Computed values

Calculations on InAl3Sb4 in P-43m with DFT (r2SCAN) yield a Fröhlich effective mass for holes of 0.45 m0 and a m_e* (Fröhlich model) of 0.27 m0.